Relaxed structures from a DFT study of Fe at the Σ3 (112)[1-10] symmetric tilt grain boundary in fcc Cu

They can include metastable forms and reference structures, such as a clean host or a free molecule. Learned potentials proposed many of the starting structures, and made any amorphous part.

A periodic cell (Cu231Fe, net moment 3 μB), relaxed in r2SCAN with the first 20 atoms held:
232
Lattice="5.0567 6.1932 0 -5.0567 6.1932 0 0 0 42.5377" pbc="T T T"
Cu 0 0.061 0.922
Cu -1.264 4.151 0.874
Cu 1.264 4.15 0.874
Cu -2.528 6.254 0.922
Cu 0 6.254 0.922
Cu 2.528 6.254 0.922
Cu -1.264 10.344 0.874
Cu 1.264 10.344 0.874
Cu -2.529 3.63 40.982
Cu 0 3.63 40.982
Cu 2.529 3.63 40.982
Cu 0 9.823 40.982
Cu -3.793 5.758 41.424
Cu -1.264 5.758 41.424
Cu 1.264 5.758 41.424
Cu 3.793 5.758 41.424
Cu -1.264 1.926 42.401
Cu 1.264 1.926 42.401
Cu -1.264 8.119 42.401
Cu 1.264 8.119 42.401
Cu 0.002 2.33 2.025
Cu -2.527 8.523 2.025
Cu 0.002 8.523 2.025
Cu 2.53 8.523 2.025
Cu -3.79 6.582 2.959
Cu -1.263 6.582 2.959
Cu 1.266 6.582 2.959
Cu 3.794 6.582 2.959
Cu -2.525 4.497 3.238
Cu 0.004 4.497 3.237
Cu 2.532 4.497 3.237
Cu 0.003 10.69 3.237
Cu -1.262 2.537 4.211
Cu 1.267 2.537 4.211
Cu -1.261 8.73 4.211
Cu 1.267 8.73 4.211
Cu 0.002 0.489 5.032
Cu -2.526 6.682 5.033
Cu 0.002 6.682 5.032
Cu 2.53 6.682 5.032
Cu -1.263 4.618 5.557
Cu 1.266 4.618 5.557
Cu -1.263 10.811 5.557
Cu 1.265 10.811 5.557
Cu 0.001 2.584 6.399
Cu -2.527 8.778 6.399
Cu 0.001 8.778 6.399
Cu 2.53 8.777 6.399
Cu -3.793 6.708 7.16
Cu -1.264 6.708 7.16
Cu 1.263 6.707 7.159
Cu 3.793 6.707 7.159
Cu -2.53 4.647 7.802
Cu -0.002 4.647 7.804
Cu 2.527 4.648 7.804
Cu -0.002 10.841 7.804
Cu -1.266 2.595 8.586
Cu 1.263 2.595 8.585
Cu -1.266 8.788 8.586
Cu 1.263 8.788 8.586
Cu -0.003 0.528 9.324
Cu -2.531 6.721 9.323
Cu -0.003 6.722 9.324
Cu 2.526 6.721 9.32
Cu -3.796 4.662 10.016
Cu -1.268 4.662 10.015
Cu 1.26 4.662 10.016
Cu 3.789 4.662 10.016
Cu -0.003 2.603 10.775
Cu -2.532 8.796 10.774
Cu -0.004 8.796 10.774
Cu 2.525 8.797 10.774
Cu -3.797 6.734 11.504
Cu -1.269 6.734 11.503
Cu 1.262 6.734 11.501
Cu 3.786 6.734 11.501
Cu -2.534 4.672 12.211
Cu -0.005 4.672 12.211
Cu 2.523 4.67 12.212
Cu -0.007 10.865 12.211
Cu -1.27 2.612 12.968
Cu 1.259 2.612 12.971
Cu -1.27 8.805 12.971
Cu 1.259 8.805 12.967
Cu -0.01 0.551 13.682
Cu -2.535 6.744 13.686
Cu -0.003 6.744 13.682
Cu 2.522 6.741 13.685
Cu -3.802 4.679 14.395
Cu -1.271 4.679 14.396
Cu 1.256 4.681 14.401
Cu 3.785 4.681 14.401
Cu -0.009 2.621 15.176
Cu -2.536 8.816 15.178
Cu -0.005 8.815 15.174
Cu 2.521 8.808 15.169
Cu -3.805 6.756 15.862
Cu -1.269 6.758 15.861
Cu 1.258 6.756 15.868
Cu 3.782 6.756 15.869
Cu -2.539 4.68 16.569
Cu -0.012 4.691 16.576
Cu 2.517 4.687 16.579
Cu -0.009 10.885 16.575
Cu -1.277 2.627 17.404
Cu 1.248 2.63 17.406
Cu -1.264 8.827 17.402
Cu 1.259 8.822 17.402
Cu -0.022 0.574 18.041
Fe -2.541 6.773 18.038
Cu -0.003 6.773 18.038
Cu 2.516 6.768 18.038
Cu -3.814 4.686 18.742
Cu -1.276 4.69 18.739
Cu 1.251 4.688 18.744
Cu 3.773 4.686 18.745
Cu -0.013 2.663 19.715
Cu -2.542 8.858 19.718
Cu -0.015 8.855 19.715
Cu 2.515 8.86 19.711
Cu -3.813 6.724 20.171
Cu -1.273 6.727 20.171
Cu 1.254 6.726 20.163
Cu 3.775 6.726 20.164
Cu -1.276 4.373 21.131
Cu 1.252 4.373 21.137
Cu -1.277 10.566 21.138
Cu 1.251 10.566 21.134
Cu -1.28 2.143 22.12
Cu 1.249 2.141 22.13
Cu -1.28 8.334 22.133
Cu 1.247 8.335 22.121
Cu -0.019 0.039 22.217
Cu -2.543 6.229 22.21
Cu -0.01 6.232 22.216
Cu 2.514 6.231 22.212
Cu -2.544 3.95 23.294
Cu -0.017 3.951 23.294
Cu 2.512 3.95 23.297
Cu -0.014 10.145 23.295
Cu -3.808 5.882 24.244
Cu -1.28 5.882 24.243
Cu 1.25 5.882 24.248
Cu 3.774 5.882 24.248
Cu -0.018 1.778 24.495
Cu -2.546 7.97 24.497
Cu -0.017 7.971 24.496
Cu 2.511 7.972 24.491
Cu -1.281 3.73 25.482
Cu 1.247 3.729 25.483
Cu -1.281 9.923 25.483
Cu 1.248 9.923 25.483
Cu -2.544 5.776 26.312
Cu -0.016 5.776 26.313
Cu 2.512 5.775 26.318
Cu -0.015 11.97 26.313
Cu -1.279 1.649 26.823
Cu 1.249 1.649 26.824
Cu -1.279 7.842 26.824
Cu 1.25 7.843 26.823
Cu -2.543 3.681 27.671
Cu -0.015 3.682 27.672
Cu 2.514 3.681 27.672
Cu -0.014 9.875 27.672
Cu -3.806 5.755 28.437
Cu -1.278 5.755 28.437
Cu 1.249 5.755 28.438
Cu 3.78 5.754 28.438
Cu -0.012 1.623 29.075
Cu -2.54 7.816 29.076
Cu -0.011 7.816 29.075
Cu 2.517 7.816 29.076
Cu -1.276 3.677 29.859
Cu 1.253 3.678 29.859
Cu -1.276 9.871 29.859
Cu 1.253 9.871 29.859
Cu -2.539 5.746 30.599
Cu -0.011 5.746 30.6
Cu 2.518 5.746 30.598
Cu -0.01 11.939 30.599
Cu -1.273 1.615 31.29
Cu 1.255 1.615 31.29
Cu -1.273 7.808 31.29
Cu 1.255 7.808 31.29
Cu -2.537 3.676 32.048
Cu -0.009 3.676 32.048
Cu 2.52 3.676 32.048
Cu -0.009 9.869 32.048
Cu -3.8 5.74 32.779
Cu -1.272 5.74 32.779
Cu 1.256 5.74 32.778
Cu 3.785 5.74 32.778
Cu -0.007 1.612 33.486
Cu -2.535 7.805 33.486
Cu -0.006 7.805 33.486
Cu 2.522 7.805 33.486
Cu -1.27 3.673 34.243
Cu 1.258 3.673 34.243
Cu -1.27 9.867 34.243
Cu 1.258 9.867 34.243
Cu -2.533 5.736 34.962
Cu -0.005 5.737 34.961
Cu 2.523 5.737 34.961
Cu -0.005 11.93 34.961
Cu -1.268 1.61 35.673
Cu 1.26 1.609 35.673
Cu -1.268 7.803 35.673
Cu 1.26 7.803 35.673
Cu -2.532 3.672 36.449
Cu -0.004 3.672 36.449
Cu 2.525 3.672 36.449
Cu -0.004 9.865 36.449
Cu -3.795 5.73 37.141
Cu -1.267 5.73 37.141
Cu 1.262 5.73 37.141
Cu 3.79 5.73 37.141
Cu -0.002 1.608 37.849
Cu -2.53 7.801 37.849
Cu -0.002 7.801 37.849
Cu 2.527 7.801 37.849
Cu -1.265 3.668 38.677
Cu 1.263 3.668 38.677
Cu -1.265 9.861 38.677
Cu 1.263 9.861 38.677
Cu -2.529 5.72 39.305
Cu 0 5.72 39.305
Cu 2.528 5.72 39.305
Cu -0.001 11.913 39.305
Cu -1.263 1.606 40.011
Cu 1.265 1.606 40.011
Cu -1.263 7.8 40.011
Cu 1.265 7.8 40.011

A periodic cell (Cu231Fe, net moment 3 μB), relaxed in r2SCAN with the first 20 atoms held:
232
Lattice="5.0567 6.1932 0 -5.0567 6.1932 0 0 0 42.5377" pbc="T T T"
Cu 0 0.061 0.922
Cu -1.264 4.151 0.874
Cu 1.264 4.15 0.874
Cu -2.528 6.254 0.922
Cu 0 6.254 0.922
Cu 2.528 6.254 0.922
Cu -1.264 10.344 0.874
Cu 1.264 10.344 0.874
Cu -2.529 3.63 40.982
Cu 0 3.63 40.982
Cu 2.529 3.63 40.982
Cu 0 9.823 40.982
Cu -3.793 5.758 41.424
Cu -1.264 5.758 41.424
Cu 1.264 5.758 41.424
Cu 3.793 5.758 41.424
Cu -1.264 1.926 42.401
Cu 1.264 1.926 42.401
Cu -1.264 8.119 42.401
Cu 1.264 8.119 42.401
Cu 0.001 2.329 2.025
Cu -2.527 8.522 2.025
Cu 0.001 8.522 2.025
Cu 2.53 8.522 2.025
Cu -3.791 6.579 2.958
Cu -1.262 6.579 2.958
Cu 1.266 6.58 2.958
Cu 3.794 6.58 2.958
Cu -2.525 4.494 3.239
Cu 0.003 4.494 3.24
Cu 2.531 4.494 3.239
Cu 0.003 10.687 3.239
Cu -1.262 2.532 4.212
Cu 1.267 2.532 4.212
Cu -1.262 8.725 4.212
Cu 1.267 8.725 4.212
Cu 0.002 0.482 5.032
Cu -2.527 6.675 5.032
Cu 0.002 6.675 5.032
Cu 2.53 6.675 5.032
Cu -1.263 4.611 5.559
Cu 1.265 4.611 5.559
Cu -1.263 10.804 5.559
Cu 1.265 10.804 5.559
Cu 0.001 2.576 6.399
Cu -2.527 8.769 6.399
Cu 0.001 8.769 6.399
Cu 2.529 8.769 6.399
Cu -3.793 6.698 7.16
Cu -1.265 6.698 7.16
Cu 1.264 6.698 7.16
Cu 3.792 6.698 7.16
Cu -2.53 4.638 7.805
Cu -0.002 4.638 7.805
Cu 2.526 4.638 7.806
Cu -0.002 10.831 7.805
Cu -1.266 2.584 8.586
Cu 1.262 2.584 8.586
Cu -1.266 8.777 8.586
Cu 1.262 8.777 8.586
Cu -0.003 0.517 9.324
Cu -2.532 6.71 9.323
Cu -0.003 6.71 9.324
Cu 2.525 6.71 9.324
Cu -3.797 4.65 10.016
Cu -1.269 4.65 10.016
Cu 1.26 4.65 10.017
Cu 3.788 4.65 10.017
Cu -0.004 2.591 10.774
Cu -2.533 8.784 10.774
Cu -0.004 8.784 10.774
Cu 2.524 8.784 10.774
Cu -3.798 6.721 11.503
Cu -1.27 6.721 11.503
Cu 1.259 6.721 11.504
Cu 3.787 6.721 11.503
Cu -2.535 4.658 12.21
Cu -0.007 4.658 12.212
Cu 2.522 4.658 12.211
Cu -0.006 10.851 12.212
Cu -1.271 2.597 12.969
Cu 1.257 2.597 12.969
Cu -1.271 8.79 12.969
Cu 1.257 8.791 12.969
Cu -0.008 0.536 13.687
Cu -2.536 6.728 13.687
Cu -0.008 6.729 13.687
Cu 2.521 6.729 13.687
Cu -3.8 4.665 14.398
Cu -1.274 4.664 14.397
Cu 1.255 4.664 14.397
Cu 3.784 4.664 14.397
Cu -0.009 2.604 15.176
Cu -2.537 8.796 15.174
Cu -0.009 8.797 15.176
Cu 2.52 8.797 15.174
Cu -3.802 6.74 15.867
Cu -1.274 6.74 15.867
Cu 1.254 6.74 15.866
Cu 3.783 6.74 15.866
Cu -2.539 4.67 16.575
Cu -0.012 4.671 16.571
Cu 2.518 4.67 16.57
Cu -0.009 10.865 16.571
Cu -1.276 2.612 17.402
Cu 1.253 2.612 17.402
Cu -1.275 8.805 17.402
Cu 1.254 8.805 17.402
Cu -0.011 0.562 18.032
Cu -2.54 6.754 18.031
Cu -0.012 6.755 18.032
Cu 2.517 6.755 18.03
Cu -3.806 4.675 18.736
Cu -1.275 4.675 18.736
Cu 1.252 4.679 18.729
Cu 3.78 4.679 18.729
Cu -0.014 2.656 19.704
Cu -2.541 8.847 19.703
Cu -0.01 8.849 19.705
Cu 2.516 8.847 19.711
Cu -3.806 6.717 20.152
Cu -1.274 6.717 20.152
Cu 1.252 6.72 20.153
Cu 3.782 6.719 20.153
Cu -1.281 4.367 21.127
Cu 1.243 4.363 21.116
Cu -1.268 10.556 21.116
Cu 1.256 10.56 21.128
Cu -1.283 2.135 22.121
Cu 1.24 2.134 22.114
Cu -1.271 8.328 22.116
Cu 1.253 8.328 22.122
Cu -0.015 0.029 22.2
Cu -2.542 6.23 22.2
Cu -0.011 6.222 22.2
Cu 2.516 6.22 22.198
Fe 2.514 3.947 23.291
Cu -2.543 3.953 23.291
Cu -0.023 3.951 23.29
Cu -0.006 10.145 23.291
Cu -3.805 5.889 24.237
Cu -1.28 5.889 24.237
Cu 1.244 5.893 24.245
Cu 3.784 5.894 24.245
Cu -0.011 1.789 24.498
Cu -2.544 7.975 24.515
Cu -0.02 7.982 24.499
Cu 2.513 7.977 24.494
Cu -1.282 3.739 25.482
Cu 1.243 3.743 25.494
Cu -1.273 9.937 25.494
Cu 1.252 9.932 25.482
Cu -2.543 5.79 26.312
Cu -0.019 5.791 26.313
Cu 2.514 5.792 26.312
Cu -0.01 11.984 26.313
Cu -1.276 1.663 26.825
Cu 1.249 1.663 26.834
Cu -1.276 7.856 26.834
Cu 1.249 7.856 26.825
Cu -2.542 3.695 27.673
Cu -0.018 3.698 27.68
Cu 2.515 3.696 27.676
Cu -0.009 9.892 27.68
Cu -3.803 5.769 28.439
Cu -1.277 5.768 28.439
Cu 1.252 5.769 28.437
Cu 3.781 5.769 28.437
Cu -0.011 1.637 29.079
Cu -2.539 7.83 29.08
Cu -0.01 7.83 29.079
Cu 2.518 7.829 29.077
Cu -1.277 3.69 29.864
Cu 1.254 3.69 29.862
Cu -1.274 9.883 29.862
Cu 1.256 9.883 29.864
Cu -2.538 5.758 30.602
Cu -0.009 5.758 30.6
Cu 2.519 5.758 30.6
Cu -0.009 11.951 30.6
Cu -1.272 1.626 31.291
Cu 1.256 1.626 31.293
Cu -1.272 7.819 31.293
Cu 1.256 7.819 31.291
Cu -0.008 3.686 32.049
Cu -0.007 9.88 32.049
Cu -2.536 3.686 32.053
Cu 2.521 3.686 32.051
Cu -3.799 5.749 32.78
Cu -1.271 5.75 32.78
Cu 1.257 5.75 32.78
Cu 3.786 5.75 32.78
Cu -0.006 1.62 33.487
Cu -2.534 7.813 33.489
Cu -0.006 7.814 33.487
Cu 2.523 7.814 33.487
Cu -1.269 3.681 34.246
Cu 1.258 3.682 34.244
Cu -1.269 9.875 34.245
Cu 1.258 9.875 34.246
Cu -2.533 5.744 34.963
Cu -0.004 5.744 34.963
Cu 2.524 5.744 34.962
Cu -0.004 11.937 34.963
Cu -1.268 1.616 35.675
Cu 1.261 1.616 35.675
Cu -1.267 7.809 35.675
Cu 1.261 7.809 35.674
Cu 2.525 3.677 36.45
Cu -2.531 3.677 36.451
Cu -0.003 3.677 36.451
Cu -0.003 9.87 36.451
Cu -3.795 5.735 37.142
Cu -1.266 5.735 37.142
Cu 1.262 5.735 37.142
Cu 3.79 5.735 37.142
Cu -2.53 7.805 37.85
Cu -0.001 7.805 37.85
Cu -0.001 1.612 37.85
Cu 2.527 7.805 37.85
Cu -1.265 3.671 38.678
Cu 1.264 3.671 38.678
Cu -1.265 9.864 38.678
Cu 1.264 9.864 38.678
Cu -2.529 5.723 39.305
Cu 0 5.723 39.305
Cu 2.528 5.723 39.305
Cu 0 11.916 39.305
Cu -1.263 1.608 40.012
Cu 1.265 1.608 40.011
Cu -1.263 7.801 40.011
Cu 1.265 7.801 40.012

A periodic cell (Cu231Fe, net moment 3.2 μB), relaxed in r2SCAN with the first 20 atoms held:
232
Lattice="5.0567 6.1932 0 -5.0567 6.1932 0 0 0 42.5377" pbc="T T T"
Cu 0 0.061 0.922
Cu -1.264 4.151 0.874
Cu 1.264 4.15 0.874
Cu -2.528 6.254 0.922
Cu 0 6.254 0.922
Cu 2.528 6.254 0.922
Cu -1.264 10.344 0.874
Cu 1.264 10.344 0.874
Cu -2.529 3.63 40.982
Cu 0 3.63 40.982
Cu 2.529 3.63 40.982
Cu 0 9.823 40.982
Cu -3.793 5.758 41.424
Cu -1.264 5.758 41.424
Cu 1.264 5.758 41.424
Cu 3.793 5.758 41.424
Cu -1.264 1.926 42.401
Cu 1.264 1.926 42.401
Cu -1.264 8.119 42.401
Cu 1.264 8.119 42.401
Cu 0.002 2.33 2.026
Cu -2.527 8.523 2.025
Cu 0.002 8.523 2.026
Cu 2.53 8.523 2.025
Cu -3.791 6.582 2.959
Cu -1.262 6.582 2.959
Cu 1.266 6.582 2.959
Cu 3.794 6.582 2.959
Cu -2.525 4.497 3.237
Cu 0.003 4.497 3.238
Cu 2.532 4.497 3.237
Cu 0.003 10.69 3.238
Cu -1.261 2.537 4.212
Cu 1.268 2.537 4.212
Cu -1.261 8.73 4.212
Cu 1.267 8.73 4.212
Cu 0.002 0.488 5.033
Cu -2.526 6.681 5.033
Cu 0.002 6.681 5.033
Cu 2.53 6.681 5.033
Cu -1.263 4.617 5.557
Cu 1.266 4.617 5.558
Cu -1.263 10.81 5.558
Cu 1.266 10.81 5.558
Cu 0.001 2.583 6.399
Cu -2.527 8.777 6.4
Cu 0.001 8.777 6.399
Cu 2.53 8.777 6.4
Cu -3.793 6.707 7.161
Cu -1.264 6.707 7.161
Cu 1.265 6.707 7.161
Cu 3.793 6.707 7.161
Cu -2.53 4.646 7.805
Cu -0.001 4.647 7.804
Cu 2.527 4.647 7.805
Cu -0.001 10.84 7.804
Cu -1.265 2.594 8.586
Cu 1.263 2.594 8.587
Cu -1.265 8.787 8.587
Cu 1.263 8.787 8.586
Cu -0.002 0.527 9.325
Cu -2.53 6.72 9.323
Cu -0.002 6.72 9.325
Cu 2.526 6.721 9.325
Cu -3.796 4.66 10.017
Cu -1.267 4.66 10.017
Cu 1.261 4.66 10.017
Cu 3.789 4.66 10.017
Cu -0.003 2.602 10.776
Cu -2.532 8.794 10.775
Cu -0.003 8.795 10.775
Cu 2.525 8.795 10.773
Cu -3.797 6.732 11.504
Cu -1.268 6.732 11.504
Cu 1.26 6.732 11.504
Cu 3.788 6.732 11.504
Cu -2.534 4.67 12.212
Cu -0.005 4.67 12.214
Cu 2.523 4.669 12.212
Cu -0.006 10.863 12.214
Cu -1.272 2.61 12.968
Cu 1.258 2.61 12.97
Cu -1.269 8.803 12.969
Cu 1.26 8.803 12.969
Cu -0.008 0.549 13.688
Cu -2.535 6.742 13.686
Cu -0.005 6.742 13.688
Cu 2.522 6.74 13.689
Cu -3.8 4.678 14.398
Cu -1.271 4.677 14.399
Cu 1.258 4.678 14.403
Cu 3.785 4.678 14.403
Cu -0.01 2.619 15.173
Cu -2.536 8.811 15.171
Cu -0.005 8.812 15.173
Cu 2.521 8.808 15.175
Cu -3.802 6.753 15.864
Cu -1.272 6.753 15.864
Cu 1.255 6.755 15.871
Cu 3.784 6.755 15.871
Cu -2.538 4.682 16.571
Cu -0.01 4.687 16.578
Cu 2.519 4.687 16.582
Cu -0.008 10.88 16.578
Cu -1.275 2.628 17.405
Cu 1.256 2.628 17.395
Cu -1.275 8.822 17.395
Cu 1.256 8.821 17.404
Cu -0.009 0.582 18.034
Cu -2.539 6.765 18.029
Cu -0.011 6.775 18.034
Cu 2.518 6.767 18.038
Cu -3.797 4.693 18.739
Cu -1.28 4.694 18.739
Cu 1.245 4.69 18.747
Cu 3.791 4.69 18.747
Cu -0.025 2.676 19.716
Fe -2.539 8.842 19.716
Cu 0.004 8.869 19.715
Cu 2.518 8.867 19.713
Cu -3.816 6.728 20.159
Cu -1.261 6.73 20.159
Cu 1.258 6.735 20.162
Cu 3.778 6.735 20.162
Cu -1.277 4.387 21.136
Cu 1.246 4.396 21.14
Cu -1.267 10.588 21.14
Cu 1.255 10.579 21.137
Cu -1.279 2.157 22.124
Cu 1.25 2.16 22.122
Cu 1.252 8.349 22.125
Cu -1.276 8.352 22.126
Cu -0.01 0.058 22.216
Cu -2.54 6.249 22.207
Cu 2.517 6.249 22.213
Cu -0.013 6.251 22.216
Cu -2.542 3.968 23.296
Cu -0.017 3.966 23.297
Cu 2.515 3.967 23.294
Cu -0.01 10.16 23.298
Cu -3.805 5.898 24.245
Cu -1.278 5.898 24.245
Cu 1.25 5.896 24.245
Cu 3.78 5.897 24.245
Cu -0.015 1.793 24.494
Cu -2.543 7.985 24.495
Cu -0.014 7.986 24.496
Cu 2.513 7.986 24.492
Cu -1.279 3.743 25.483
Cu 1.25 3.743 25.481
Cu -1.279 9.936 25.481
Cu 1.25 9.937 25.484
Cu -2.542 5.788 26.314
Cu -0.014 5.788 26.314
Cu 2.515 5.789 26.313
Cu -0.013 11.981 26.314
Cu -1.277 1.661 26.823
Cu 1.252 1.661 26.824
Cu -1.277 7.854 26.824
Cu 1.252 7.854 26.823
Cu -2.541 3.692 27.673
Cu -0.012 3.692 27.671
Cu 2.516 3.693 27.671
Cu -0.013 9.885 27.671
Cu -3.803 5.765 28.438
Cu -1.276 5.765 28.438
Cu 1.253 5.764 28.437
Cu 3.781 5.764 28.437
Cu -0.01 1.633 29.075
Cu -2.538 7.827 29.075
Cu -0.009 7.826 29.075
Cu 2.519 7.825 29.076
Cu -1.273 3.686 29.859
Cu 1.254 3.686 29.859
Cu -1.274 9.879 29.859
Cu 1.254 9.879 29.859
Cu -2.537 5.755 30.6
Cu -0.008 5.755 30.599
Cu 2.52 5.754 30.599
Cu -0.009 11.948 30.599
Cu -1.271 1.623 31.29
Cu 1.257 1.623 31.289
Cu -1.271 7.816 31.289
Cu 1.257 7.816 31.29
Cu -2.535 3.683 32.048
Cu -0.007 3.683 32.048
Cu 2.521 3.683 32.048
Cu -0.007 9.876 32.048
Cu -3.799 5.747 32.778
Cu -1.27 5.747 32.778
Cu 1.258 5.747 32.778
Cu 3.787 5.747 32.778
Cu -0.005 1.618 33.486
Cu -2.533 7.811 33.485
Cu -0.005 7.811 33.486
Cu 2.523 7.811 33.486
Cu -1.269 3.679 34.243
Cu 1.26 3.679 34.243
Cu -1.269 9.872 34.243
Cu 1.26 9.872 34.243
Cu -2.532 5.741 34.961
Cu -0.003 5.741 34.961
Cu 2.525 5.741 34.961
Cu -0.004 11.934 34.961
Cu -1.267 1.614 35.673
Cu 1.262 1.614 35.673
Cu -1.267 7.807 35.673
Cu 1.261 7.807 35.673
Cu -2.531 3.675 36.449
Cu -0.003 3.675 36.449
Cu 2.526 3.675 36.45
Cu -0.002 9.868 36.449
Cu -3.794 5.733 37.141
Cu -1.266 5.733 37.141
Cu 1.263 5.733 37.141
Cu 3.791 5.733 37.141
Cu -0.001 1.611 37.849
Cu -2.529 7.804 37.849
Cu -0.001 7.804 37.849
Cu 2.528 7.804 37.849
Cu -1.265 3.67 38.677
Cu 1.264 3.67 38.677
Cu -1.264 9.863 38.677
Cu 1.264 9.863 38.677
Cu -2.528 5.722 39.305
Cu 0 5.722 39.304
Cu 2.528 5.722 39.305
Cu 0 11.915 39.304
Cu -1.263 1.607 40.011
Cu 1.266 1.607 40.011
Cu -1.263 7.801 40.011
Cu 1.266 7.801 40.011
